Cu4InSb (F-43m, cubic), neutral antisite antimony on the copper sublattice, supercell of 24 atoms / PBEsol / theoretical energy gap between occupied and unoccupied states 0.000 eV
Hf2TiS4Se2 (P-3m1), As substituting for Se, 1 in 8 / HSE06+D3(BJ) / theoretical energy gap between occupied and unoccupied states 0.000 eV
Sr3Ga2Sn3 (P21/m, monoclinic), germanium on the tin site (9-fold site), 1 of 12 replaced / HISS / theoretical energy gap between occupied and unoccupied states 0.000 eV
In4Al2P5Sb (P1, triclinic), tin on the phosphorus site (site 4 of 5), 1 of 10 replaced / DD-r²SCANH / theoretical energy gap between occupied and unoccupied states 0.000 eV
SbAsTe3 (C2/m, monoclinic), sulfur on the antimony site, 1 of 6 replaced / r²SCAN+rVV10 / theoretical energy gap between occupied and unoccupied states 0.000 eV
MnBiS2Br (C2/m, monoclinic), indium on the manganese site (next to 4 Br and 2 S), 1 of 6 replaced / PBEsol (remark: not the ground state) / theoretical energy gap between occupied and unoccupied states 0.084 eV
thortveitite-type indium germanate (C2/m, monoclinic), cadmium on the germanium site, 1 of 6 replaced / OFR2 / theoretical energy gap between occupied and unoccupied states 0.542 eV
Zn2Sn2NAs3 (C2) / r²SCAN+SOC / theoretical energy gap between occupied and unoccupied states 0.016 eV